Simulation summary

r²SCAN gives MgHf3Zr2N6 (space group C2/m) a Zr quadrupolar coupling constant C$_Q$ (absolute value) of 2.60 MHz and a highest ν$_{NQR}$(Zr) of 0.778 MHz.